First-principles data

According to r2SCAN on r2SCAN+rVV10 geometries, fluorinated m-ZrO2(001) with 7.5 bridging F/nm² has an out-of-plane electronic dielectric constant at the center of a thin slab of 4.6.
According to r2SCAN on r2SCAN+rVV10 geometries, GaN(10-10) with one NH2 adsorbed at each top-layer Ga site and one H at each top-layer N site has an out-of-plane electronic dielectric constant at the center of a thin slab of 5.3.
According to r2SCAN on r2SCAN+rVV10 geometries, clean Si0.5Ge0.5(100)-p(2×2) with buckled dimers (remark: one random arrangement of the alloy) has an out-of-plane electronic dielectric constant at the center of a thin slab of 13.9.
According to DD-PBE0, non-crystalline In-Ga-Zn oxide with In, Ga and Zn in a 1:3:6 molar ratio (remark: a learned potential made the glass) has an electronic dielectric constant ε∞ of 3.47.
At the DD-PBE0 level, amorphous GaZnO_x with Ga/Zn = 2/1 (atomic ratio) (remark: a learned potential made the glass) shows an electronic dielectric constant ε∞ of 3.19.
At the DD-PBE0 level, non-crystalline In-Al-Zn oxide with In, Al and Zn in a 1:1:1 molar ratio (remark: a learned potential made the glass; not checked against measurements) shows an electronic dielectric constant ε∞ of 3.29.
At the DD-PBE0 level, amorphous In-Al-Zn oxide (In:Al:Zn = 3:1:2) (remark: a learned potential made the glass; not checked against measurements) shows an electronic dielectric constant ε∞ of 3.65.
At the DD-PBE0 level, amorphous InYO_x with In/Y = 5/1 (atomic ratio) (remark: a learned potential made the glass; not checked against measurements) shows an electronic dielectric constant ε∞ of 4.03.
According to DFT-r2SCAN, amorphous GaZnO_x with Ga/Zn = 1/1 (atomic ratio) (remark: a learned potential made the glass) has an electronic dielectric constant ε∞ of 3.67 and a density of 5.17 g/cm³.
According to r2SCAN on r2SCAN+rVV10 geometries, fully H-covered Si(111) (one terminal H per top Si) has an out-of-plane electronic dielectric constant at the center of a thin slab of 10.5.
At the r2SCAN on r2SCAN+rVV10 geometries level, bare α-quartz SiO2(0001), closed by siloxane bridges shows an out-of-plane electronic dielectric constant at the center of a thin slab of 2.4.
At the DD-PBE0 level, amorphous GaZnO_x with Ga/Zn = 1/5 (atomic ratio) (remark: a learned potential made the glass) shows an electronic dielectric constant ε∞ of 3.47.
At the r2SCAN on r2SCAN+rVV10 geometries level, the β-Si3N4(0001) surface with 6.0 NH2 and 6.0 NH groups per nm² shows an out-of-plane electronic dielectric constant at the center of a thin slab of 4.1.
According to r2SCAN on r2SCAN+rVV10 geometries, an aminated monoclinic HfO2(001) slab with 3.8 NH2 and 3.8 OH per nm², both in bridge sites (remark: the surface is metastable, as it has a lower form) has an out-of-plane electronic dielectric constant at the center of a thin slab of 4.3.
At the DD-PBE0 level, amorphous InGaO_x with In/Ga = 2/1 (atomic ratio) (remark: a learned potential made the glass) shows an electronic dielectric constant ε∞ of 3.86.
At the r2SCAN on r2SCAN+rVV10 geometries level, amorphous Ta2O5 with 4.7 OH per nm² (remark: one small patch, and a learned potential made the glass; the surface is metastable, as it has a lower form) shows an out-of-plane electronic dielectric constant at the center of a thin slab of 4.7.
According to r2SCAN on r2SCAN+rVV10 geometries, hydroxylated anatase TiO2(001), with 4.7 terminal OH per nm² (remark: the real surface's full reconstruction is left out) has an out-of-plane electronic dielectric constant at the center of a thin slab of 5.6.
At the r2SCAN on r2SCAN+rVV10 geometries level, Ge(100)-(2×1) with one OH and one H coadsorbed on each dimer in a non-alternating arrangement along the row shows an out-of-plane electronic dielectric constant at the center of a thin slab of 13.7.
According to DD-PBE0, amorphous In-Ga-Zn oxide (In:Ga:Zn = 5:1:3) (remark: a learned potential made the glass) has an electronic dielectric constant ε∞ of 3.92.
According to r2SCAN on r2SCAN+rVV10 geometries, fluorinated bixbyite Y2O3(111), with 3.1 bridging F per nm² has an out-of-plane electronic dielectric constant at the center of a thin slab of 3.9.